DFT results

Task: estimate the r²SCAN result for La6Cu5GaAl18 (P4mm).
Answer: net magnetic moment μ 0.00 μ_B/atom

Q: What does r²SCAN give for PmScSiO5 (P-1)?
A: The V/N is 12.5 Å³/atom.

Q: What does r2SCAN+rVV10 give for Co2NbTe6 (P-3m1)?
A: The V/N is 24.1 Å³/atom.

Task: estimate the r2SCAN+rVV10 result for CuAl2Sn2P5 (C2).
Answer: E_form -0.35 eV/atom

Task: estimate the r2SCAN+rVV10 result for the (001) Sb2TeS2O14 surface (C2/m).
Answer: surface energy σ 0.13 J/m^2

Q: What does r²SCAN give for NbGe3 (F222)?
A: The calculated density is 7.65 g/cm3, the decomposition energy (negative if stable) is 129 meV/atom, the atomization energy per atom is 4.64 eV/atom and the DOS at the Fermi level is 0.42 per eV per atom.

Task: estimate the r²SCAN result for the (210) surface of CaMgPb (Pnma).
Answer: surface energy σ 0.71 J/m^2

Q: What does r2SCAN+rVV10 give for CaSn3Te4 (Pm-3m)?
A: The V/N is 32.0 Å³/atom.

Task: estimate the r²SCAN result for BaIn2Ge2As2 (R-3m).
Answer: calculated density 5.58 g/cm3, decomposition energy (negative if stable) 35 meV/atom, atomization energy per atom 3.45 eV/atom and DOS at the Fermi level 0.01 per eV per atom

Q: What does r²SCAN give for Ta3W (P4/nmm)?
A: The computed band gap is 0.00 eV.

Q: What does r2SCAN+rVV10 give for Pd3Hg5Te (I-4m2)?
A: The E_form is -0.19 eV/atom.

Q: What does a fit to the RPA's screening (on r2SCAN's bands) give for bismuth oxyfluoride (I41md)?
A: The range-separation parameter μ is 1.16 Å⁻¹.